Computed values

With r2SCAN+rVV10, we obtain for the reaction Si-O + H2 → Si-H + H-O of one molecule with one Si-O bond in a-Zn2SiO4 (at one 1.68 Å bond picked as typical, with the attacked Si bonded to 4 O, and the leaving O to 1 Si and 3 Zn at angles of 87°, 108° and 108° to the bond, at the transition state) (remark: a learned potential made the glass; other bonds change too; reducing the cations instead may be far more favourable; the highest of 2 saddles) an imaginary wavenumber with the rest of the glass held still of 108 cm-1, a distance from the attacked Si to the leaving O of 2.35 Å, a distance from the attacked Si to the molecule's attacking H of 1.60 Å, a distance from the molecule's attacking H to the transferred H of 2.29 Å and a distance from the leaving O to the transferred H of 0.97 Å.
With r2SCAN+rVV10, we obtain for the reaction As-Se + HCl → As-Cl + H-Se of one molecule with one As-Se bond in a-As2Se3 (at one 2.4 Å bond picked as typical, with the attacked As bonded to 3 Se, and the leaving Se to 1 Se and 1 As at an angle of 97° to the bond, at the transition state) (remark: a learned potential made the glass; other bonds change too; the highest of 2 saddles) an imaginary wavenumber with the rest of the glass held still of 16 cm-1, a distance from the attacked As to the leaving Se of 3.26 Å, a distance from the attacked As to the molecule's Cl of 3.13 Å, a distance from the molecule's Cl to the transferred H of 3.56 Å and a distance from the leaving Se to the transferred H of 1.48 Å.
With r2SCAN+rVV10, we obtain for the reaction Al-O + H2 → Al-H + H-O of one molecule with one Al-O bond in a-HfAl2O5 (saddle point for a typical Al–O bond (1.79 Å), Al coordinated by 4 O, leaving O coordinated by 1 Al and 2 Hf, angles to the bond 120° and 128°) (remark: a learned potential made the glass; other bonds change too; the attacked bond doesn't fully break) an imaginary wavenumber with the rest of the glass held still of 660 cm-1, a distance from the attacked Al to the leaving O of 1.90 Å, a distance from the attacked Al to the molecule's attacking H of 1.99 Å, a distance from the molecule's attacking H to the transferred H of 1.26 Å and a distance from the leaving O to the transferred H of 1.10 Å.